{"formula": "WMo2Si6", "sg": "C222", "xc": "PBE0", "theoretical band gap E_g [eV]": 1.12}